DFT results

V$_{7}$W$_{2}$Mo$_{2}$(100) slab [C2/m, No. 12], d$_{slab}$ = 10.8 Å
functional: r²SCAN
E$_{surf}$: 3.23 J m⁻²

Ta$_{2}$Ru$_{3}$Co$_{3}$ [P$\bar{4}$m2, No. 115], iron-for-cobalt substitution (next to 4 Co, 4 Ru and 4 Ta), 1-in-12 replacement
functional: PBEsol
average DOS within approximately ±0.4 eV of the Fermi level: 1.106 states/eV per atom
degree of spin polarisation around E$_{F}$: 0.03 %
net spin magnetic moment per cell: 0.804 μ_B
largest local spin magnetic moment μ$_{spin}$: 1.555 μ_B

AsSe$_{2}$ [C2/m, No. 12], two-dimensional crystal, 5L
functional: HSE12s
electron affinity: 4.23 eV

Sr$_{2}$Rh$_{3}$Sb$_{4}$ [Fmmm, No. 69]
functional: r²SCAN
average DOS within approximately ±0.2 eV of the Fermi level: 0.580 states/eV per atom

BaSr2Zn [P4mm]
functional: SCAN+rVV10
average DOS within approximately ±0.2 eV of the Fermi level: 1.035 states/eV per atom

WCo$_{4}$Al(10$\bar{1}$0) slab [P$\bar{3}$m1, No. 164], d$_{slab}$ = 8.0 Å
functional: r2SCAN+rVV10
net magnetization: 1.12 μ_B/atom

PdCu$_{3}$ [P6$_{3}$/mmc, No. 194]
functional: LDA
average DOS within approximately ±0.4 eV of the Fermi level: 0.347 states/eV per atom

Sr$_{3}$Mg$_{2}$Cu$_{2}$As$_{4}$ [P$\bar{3}$m1, No. 164]
functional: HSE06
theoretical largest spacing between adjacent energy levels near the Fermi level: 1.049 eV
theoretical energy gap between occupied and unoccupied states: 1.049 eV

GaAl$_{4}$As$_{3}$Sb$_{2}$ [I$\bar{4}$m2, No. 119]
functional: PET-MAD-S 1.6 (machine-learned potential)
elastic constant C$_{44}$: 44.51 GPa
Poisson's ratio ν$_{H}$ in the Hill approximation: 0.261
hardness (Vickers, empirical estimate): 5.148 GPa
longitudinal sound velocity v$_{l}$ (polycrystalline): 5.004 km s⁻¹
transverse wave speed c$_{T}$ in a polycrystalline solid: 2.844 km s⁻¹
Debye characteristic temperature from elastic data: 320.0 K

Nb$_{5}$AlSn$_{2}$(101) slab [I4/mcm, No. 140], d$_{slab}$ = 6.9 Å
functional: HSE06
remark: doubtful: it includes the strain energy of another functional's geometry
E$_{surf}$: 2.07 J m⁻²

Sr$_{2}$PtPd$_{3}$ [R$\bar{3}$m, No. 166], neutral platinum monovacancy, 24-atom simulation cell
functional: PBEsol
average DOS within approximately ±0.4 eV of the Fermi level: 0.467 states/eV per atom

W4Mo2C3 [Cm], (010) surface, 18.0 Å film
functional: r2SCAN+rVV10
remark: doubtful: it includes the strain energy of another functional's geometry
E$_{surf}$: 3.58 J m⁻²

MgHfN2 [R-3m]
functional: PBEsol
theoretical energy band gap: 1.14 eV

Fe$_{2}$Pt$_{3}$Al [Cmmm, No. 65]
functional: PET-OMat-S (machine-learned potential)
lowest optical-branch frequency at the BZ center (negative for an imaginary mode): 61.24 cm^-1

Pb$_{2}$SnS$_{3}$(001) slab [Immm, No. 71], d$_{slab}$ = 6.2 Å
functional: HSE06
theoretical energy band gap: 0.00 eV

Co$_{5}$Ge$_{3}$ [P6$_{3}$/mcm, No. 193], lead-for-germanium substitution, 1-in-12 replacement
functional: HSE06
remark: doubtful: the run may have ended in a false, metastable or unconverged electronic or spin state
average DOS within approximately ±0.4 eV of the Fermi level: 0.160 states/eV per atom
degree of spin polarisation around E$_{F}$: 27.00 %
net spin magnetic moment per cell: 26.01 μ_B
largest local spin magnetic moment μ$_{spin}$: 1.775 μ_B

Fe$_{3}$CoP$_{4}$ [Pm, No. 6]
functional: PBEsol
average DOS within approximately ±0.4 eV of the Fermi level: 0.527 states/eV per atom
degree of spin polarisation around E$_{F}$: -21.37 %
largest local spin magnetic moment μ$_{spin}$: 0.287 μ_B

WRh$_{3}$(10$\bar{1}$1) slab [P6$_{3}$/mmc, No. 194], d$_{slab}$ = 9.6 Å
functional: PBEsol
E$_{surf}$: 3.27 J m⁻²

GeSi$_{7}$ [I$\bar{4}$2m, No. 121], neutral fluorine interstitial defect, 32-atom simulation cell
functional: r²SCAN
largest atomic shift in the host crystal: 0.569 Å

BaH$_{2}$O$_{7}$Br$_{2}$ [C2/c, No. 15], sulfur-for-bromine substitution, 1-in-4 replacement
functional: r2SCAN-L
net spin magnetic moment per cell: 1 μ_B
largest local spin magnetic moment μ$_{spin}$: 0.221 μ_B

Ti$_{2}$CuAl$_{3}$ [P3m1, No. 156]
functional: PBEsol
formation energy per atom: -0.15 eV per atom

ScHfTe$_{4}$ [P2/m, No. 10], two-dimensional crystal, 2L
functional: r²SCAN
WF: 5.63 eV

Rb2Cd2SSe2 [C2/m], (110) surface, 8.1 Å film
functional: HSE06
ionisation energy: 4.76 eV

WIr$_{2}$Ga [P4/mmm, No. 123]
functional: PBEsol
remark: without LO-TO splitting
highest optical phonon frequency at Γ: 229 cm^-1

Ni$_{8}$Cu [I4/mmm, No. 139]
functional: r²SCAN
net magnetization: 0.62 μ_B/atom

LaIn$_{2}$S$_{4}$ [Cmmm, No. 65]
functional: PBEsol
cell volume per atom: 23.7 Å³ per atom

Y$_{2}$Pt$_{6}$P(0001) slab [R$\bar{3}$m, No. 166], d$_{slab}$ = 22.7 Å
functional: N12
remark: doubtful: it includes the strain energy of another functional's geometry
E$_{surf}$: 1.01 J m⁻²

Mo5RuIrAl [Pmm2], neutral Mo vacancy (site 1 of 3), 32-atom cell
functional: r²SCAN
average DOS within approximately ±0.4 eV of the Fermi level: 0.720 states/eV per atom

Sc$_{8}$C$_{2}$N$_{3}$ [C2/m, No. 12], phosphorus-for-carbon substitution, 1-in-4 replacement
functional: r²SCAN
average DOS within approximately ±0.4 eV of the Fermi level: 0.447 states/eV per atom

Sb$_{7}$PS$_{12}$ [Pm, No. 6]
functional: HSEsol
remark: doubtful: it includes the strain energy of another functional's geometry
ΔE$_{mix}$ vs. Pnma Sb$_{2}$S$_{3}$ and Pnma P$_{2}$S$_{3}$: 14.95 meV/atom

fluorite-type PtAl$_{2}$
functional: LAK
average DOS within approximately ±0.4 eV of the Fermi level: 0.372 states/eV per atom

AuCu$_{5}$Sn$_{6}$(11$\bar{2}$0) slab [R$\bar{3}$, No. 148], d$_{slab}$ = 10.8 Å
functional: r²SCAN
theoretical energy band gap: 0.00 eV